With HSE, we obtain for the point defect Cr<sub>Al</sub> in corundum (Al<sub>2</sub>O<sub>3</sub>) (charge 0, spin 3/2, about C3 symmetry, nucleus: Al with 6 O at 1.85 to 1.99 Å, 2.64 Å from the atom with the most spin) a quadrupole coupling eQVzz/h of ²⁷Al of 2.84 MHz, a field-gradient asymmetry η of 0.00 and a net spin on the atom (in its Voronoi cell) of 0.002 electrons.
Calculations on the point defect P<sub>N</sub> in aluminum nitride (AlN) (charge +3, spin 1/2, about C1 symmetry, nucleus: Al with 4 N at 1.87 to 1.91 Å, 4.97 Å from the atom with the most spin) with HSE (remark: a lower, rearranged state exists) yield a quadrupole coupling eQVzz/h of ²⁷Al of -3.66 MHz, a field-gradient asymmetry η of 0.82, a net spin on the atom (in its Voronoi cell) of 0.007 electrons, a net s spin on the atom (in its PAW sphere) of 0.001 electrons, a net p spin on the atom (in its PAW sphere) of 0.004 electrons and a net d spin on the atom (in its PAW sphere) of 0.002 electrons.